DFT results

When the (110) fluorite-type RaF₂ surface (film thickness 4.5 Å) is calculated with PBEsol, the conduction band minimum below the vacuum level is 1.11 eV.

We ran r2SCAN+rVV10 on the (11-20) Mg₂Cd₃S₄Te surface (No. 160) (film thickness 4.2 Å) and found that its conduction band minimum below the vacuum level is 3.48 eV.